Computed values

With DFT-PBEsol, we obtain for AlGa2PAs2 [P3m1] (remark: without LO-TO splitting) a highest Γ-point phonon frequency of 425 cm^-1.

Calculations on the (110) surface of HInO2 [Pmn21] (13.6 Å film) with DFT (LDA) yield an electron affinity (EA) of 5.66 eV.

With DFT-PBE, we obtain for a molybdenum substitutional on niobium (Mo_Nb) in N-phase NbNaO3 (sublattice concentration 1/6) (remark: doubtful) an energy of substitution of 3.10 eV.

Calculations on the (100) surface of LaIr2Si2 [I4/mmm] (6.2 Å film) with vdW-DF-cx (remark: doubtful: it includes the strain energy of another functional's geometry) yield a surface energy σ of 2.27 J/m^2.

Calculations on a zinc substitutional on aluminum (Zn_Al) (next to 8 Al and 4 Mg) in Al3Mg [Cmmm] (sublattice concentration 1/24) with PET-MAD-S 1.6 (machine-learned potential) yield an energy of substitution of 0.03 eV.

With r2SCAN+D3(BJ), we obtain for a neutral oxygen vacancy (V_O) (1-fold site) in H4CdZnO4 [P2/m] (30-atom supercell) an average displacement of first-nearest-neighbor atoms away from the defect site of -0.932 Å and a maximum host-atom displacement of 1.036 Å.

Calculations on a (110)-oriented Pt surface (8.4 Å thick film) with DFT-PBE yield an average nearest-neighbour interatomic distance of 2.712 Å, a film thickness measured between the outermost atomic centers of 6.778 Å and a shortest nearest-neighbor distance of 2.706 Å.

Calculations on Zn substituting for Al in Ga2AlPSb2 [P3m1] (1 in 4) with DFT-PBEsol yield a N(E) within ~0.4 eV of EF of 0.135 states/eV per atom.

Calculations on Al8P3As2Sb3 [Pm] with vdW-DF-C09 yield a hole effective mass (harmonic mean over directions) of 0.248 m₀.

Calculations on a neutral sulfur vacancy (V_S) (next to 3 Ta) in MoTaS4 [P-6m2] (pure-element reservoirs, 24-atom supercell) with DFT-PBEsol (remark: doubtful: it includes the strain energy of another functional's geometry) yield a formation energy of 3.01 eV.

Calculations on a neutral titanium vacancy (V_Ti) in TiSiC2 [R3m] (pure-element reservoirs, 28-atom supercell) with DFT-PBEsol yield a formation energy of 7.74 eV.

With DFT-PBEsol, we obtain for a (10-10)-oriented Ga2InScO6 surface [P-3m1] (5.7 Å thick film) an average nearest-neighbour interatomic distance of 1.942 Å, a film thickness measured between the outermost atomic centers of 4.950 Å and a shortest nearest-neighbor distance of 1.801 Å.

With PET-OMAD-S+D3(BJ) (machine-learned potential), we obtain for CaCd2P2 [P-3m1] an E_f of -0.60 eV atom⁻¹.

With DFT-PBEsol, we obtain for Ag2AlGaO4 [P2/m] a calculated density of 6.829 g/cm³, an average nearest-neighbour interatomic distance of 1.972 Å, an average distance from Ga to its 6 nearest neighbors of 1.990 Å and an average distance from Al to its 6 nearest neighbors of 1.930 Å.

Calculations on a 2D sheet of PtSnSe2S2 with DFT-PBE yield an IP of 5.41 eV.

With DFT (LDA), we obtain for Hf2AsO2Cl [P21] a computed energy gap of 1.05 eV.

With HSE06@PBE, we obtain for a 2D sheet of MoWO4 [Cm] (2 layers thick) an electron affinity (EA) of 4.98 eV.

Calculations on a (100)-oriented Li3PS2Se2 surface [P-421m] (9.2 Å thick film) with DFT (r2SCAN) yield an electron affinity (EA) of 3.86 eV.

With rev-vdW-DF2, we obtain for a neutral sulfur vacancy (V_S) (site 2 of 5) in Hf3S5Se [P3m1] (pure-element reservoirs, 36-atom supercell) a formation energy of 4.34 eV.

With PET-MAD-S 1.6 (machine-learned potential), we obtain for the (10-11) surface of trigonal Te [P3221] (11.6 Å film) a surface energy σ of 0.33 J/m^2.

With DFT (LDA), we obtain for CdMgCa2Si4O12 [C2] a calculated density of 3.875 g/cm³, an average nearest-neighbour interatomic distance of 1.726 Å, an a of 9.825 Å, a unit-cell edge length b of 8.975 Å, a unit-cell parameter c of 5.240 Å and a conventional unit cell angle β of 104.8 deg.

Calculations on Sn2Ge5Si [P3m1] with DFT (r2SCAN) yield an a of 4.151 Å and a unit-cell parameter c of 13.63 Å.

With SCAN, we obtain for a 2D sheet of GaIn5Te4Se2 an IP of 5.69 eV.

Calculations on neutral hydrogen at an interstitial site (H_i) in MoWO6 [Amm2] (pure-element reservoirs, 32-atom supercell) with rev-vdW-DF2 yield a formation energy of 0.43 eV.